{"compound": "NH3 adsorbed on Mo(110) precovered with 1.1 PhMe per nm²", "system": "surface cell area 1.75 nm²", "method": "r²SCAN+rVV10//rev-vdW-DF2", "remark": "the same calculation in rev-vdW-DF2 missed its lab check on clean surfaces; the clean surface's cell may differ in width", "ΔE_ads relative to the clean surface (positive = weaker adsorption) [eV]": 0.20}
{"compound": "Ru(Me-amd)2(CO)2 adsorbed on Ru(0001) precovered with 12.6 Si per nm²", "system": "1.59 nm² cell, Me-amd: N,N'-dimethylacetamidinate", "method": "RPBE//rev-vdW-DF2", "remark": "the same calculation in rev-vdW-DF2 missed its lab check on clean surfaces; the surface itself rearranges; an adsorbed state may be short-lived; the layer has a lower arrangement that the search missed; the search may have missed a lower arrangement of the layer; the clean surface was searched harder than the layer; it binds differently on the clean surface", "ΔE_ads relative to the clean surface (positive = weaker adsorption) [eV]": 1.23}